* Sc4TeS2 (space group Cmcm): r2SCAN meta-GGA length of lattice vector a 3.751 Å, b-axis length 12.24 Å, cell parameter along the c axis 12.49 Å, mass density 4.305 g/cm³, average nearest-neighbour interatomic distance 2.567 Å, minimum first-shell coordination distance d_min of Sc 2.486 Å
* Hg4Ag (space group I4/m): SOGGA electronic density of states near the Fermi level (within about 0.2 eV) 0.313 states/eV per atom